formula	space group	functional	remark	heat of formation [eV/atom]
orthorhombic ScRhPtPd	Pmmm, no. 47	HSE	-	-0.96
tetragonal Au$_{2}$AgZn	P4/mmm, no. 123	SOGGA	-	-0.15
MgCd3SeTe3	Amm2	WC	doubtful: it includes the strain energy of another functional's geometry	-0.52
ordered ReS0.5Se0.5Te	R3m	HSE	doubtful: it includes the strain energy of another functional's geometry	0.01
YSc3Ge4	Cm	SevenNet-0 (machine-learned potential)	-	-0.86
Ti6TaMoGe4	C2/m	vdW-DF3-opt2	-	-0.51
Mo2GaC MAX phase	P63/mmc	LDA	doubtful: it includes the strain energy of another functional's geometry	-0.18
Sr2SnPbO6	Cm	HSE	-	-1.91